First-principles data

crystal & symmetry & system & functional & remark & largest spin moment on one atom [μB] \\
\hline
Sr$_{3}$V$_{2}$O$_{8}$ & No. 166 & Mo$_{\mathrm{V}}$ defect, 1 in 4 & DFT (PBEsol) & doubtful: two programs disagree under PBEsol & 0.527 \\
GeAl2O4 & Ama2 & neutral Ge vacancy, 42-atom cell & SOGGA & doubtful: the run may have ended in a false, metastable or unconverged electronic or spin state & 0.000 \\